DFT results

rock-salt MgO with 1 Ca for Mg in 16 formula units, stress-free / r2SCAN+rVV10 (remark: not checked against measurements) / energy relative to 0.937 rock-salt MgO + 0.063 rock-salt CaO 64.2 meV per formula unit